DFT results

OH-terminated amorphous HfO2 (6.7 OH nm⁻²), Si atom (bonded to 3 C and Cl) of intact adsorbed SiMe3Cl, surface coverage 0.84 nm⁻²; PBEsol ΔSCF on r2SCAN+rVV10 geometries (remark: its lab check passed, but had no case like this; one small patch, and a learned potential made the glass); E_B(Si 2p3/2) (adsorbate-free surface E_vac = 0, calibrated to one experimental line) 106.12 eV
gas-phase dissociative ionization e⁻ + SiMe3(Me-amd) → SiMe3⁺ + Me-amd + 2 e⁻, Me-amd: N,N'-dimethylacetamidinato; ωB97M-V//ωB97X-D3(BJ) (remark: not checked against measurements); thermodynamic threshold (T = 0 K) 10.24 eV
the reaction RuO4* → RuO3* + O* on Ru(0001) precovered with 7.9 CO per nm², 1.02 nm² cell; optB88-vdW//rev-vdW-DF2 (remark: this method puts whole depositions too far uphill; a bond is so stretched that an adsorbate may be little more than its pieces; an adsorbed state may be short-lived; it may split as it lands; a ligand has nearly left the adsorbed molecule); Δ_rE for separately adsorbed species -1.01 eV
pristine Cu(111), C atom (bonded to 3 H and C; one of 4 alike) of intact adsorbed SiH3(NiPr2), surface coverage 1.14 nm⁻²; r2SCAN on r2SCAN+rVV10 geometries (remark: at best metastable, as a reacted form is lower; the hole is probably overscreened in this small cell); Q_Bader of C (final state, incl. core-hole charge) -1.11 e; increase in the adsorbate's Bader electron population with the core hole (an overestimate of the charge transfer) 0.45